AgAlSe2 in P-4m2 by DD-RSH-CAM with spin-orbit coupling → calculated lowest direct band-to-band transition energy minus band gap in DD-RSH-CAM 0.00 eV
TlBiSCl2 in Pnma by DD-RSH-CAM with spin-orbit coupling → calculated lowest direct band-to-band transition energy minus band gap in DD-RSH-CAM 0.19 eV
Cs2NaBAs2 in Immm by DD-RSH-CAM with spin-orbit coupling → calculated lowest direct band-to-band transition energy minus band gap in DD-RSH-CAM 0.34 eV
K3InP2 in Ibam by DD-RSH-CAM with spin-orbit coupling → calculated lowest direct band-to-band transition energy minus band gap in DD-RSH-CAM 0.02 eV